At the r2SCAN level, AlVO4 [P-1] shows a net moment of 0.0 μB per atom.